Simulation summary

With PBEsol, we obtain for K2BaMnBr6 (space group P-3m1) a magnetization M of 0.50 μ_B/atom.

With rVV10+SOC, we obtain for Cu2CrBr6 (space group R-3) a magnetization M of 0.44 μ_B/atom.

Calculations on Fe8Co2AlSn (space group I4/mmm) with r2SCAN+rVV10 yield a magnetization M of 2.03 μ_B/atom.

Calculations on Fe9Ge (space group C2/m) (at 10 GPa) with HSE06 yield a magnetization M of 2.49 μ_B/atom.